When a Cl atom (in Cl4Mo; bonded to Mo, and to Al of the surface; Cl-Mo 2.63 Å, Cl-surface Al 2.23 Å) of the adsorbed product of the step MoCl5 → MoCl4* + Cl* on bare α-Al2O3(0001) (coverage 0.73 per nm²) is calculated with r²SCAN ΔSCF on r²SCAN+rVV10 geometries (remark: not checked against measurements; the product may have lower forms), the Cl 2p3/2 core-level shift with respect to H-bound Cl in gaseous HCl is -3.10 eV, the initial-state term of ΔEB(Cl 2p3/2) relative to Cl attached to H in HCl gas is -0.52 eV and the Cl 2p3/2 BE shift due to final-state effects, referenced to Cl bound to H in HCl vapor is -2.58 eV.

When a Cl atom (in Cl3Si; bonded to Si; one of 3 alike) of the adsorbed product of the step Si-H* + SiCl4 → Si-SiCl3* + HCl on dimerized Si(100) (2×1) with a monolayer of H, one on each dimer atom (coverage = 0.85/nm2) is calculated with PBEsol ΔSCF on r²SCAN+rVV10 geometries (remark: not checked against measurements; the product may have lower forms), the Cl 2p3/2 core-level shift with respect to Si-bound Cl in gaseous SiCl4 is -2.27 eV.

When a Cl atom (in Cl3MoO; bonded to Mo, and to Ru of the surface; one of 2 alike) of reacted MoOCl4 (split into Cl3MoO (on O and Ru) and Cl (on Ru)) on 0.25 ML O(hcp)/Ru(0001)-(2×2) (coverage = 0.99/nm2) is calculated with RPBE ΔSCF on r²SCAN+rVV10 geometries (remark: not checked against measurements; other products may be lower), the ΔBE(Cl 2p3/2) vs. Cl bonded to Mo in MoOCl4(g) (adsorbate-free surface work function Φ added) is -2.31 eV.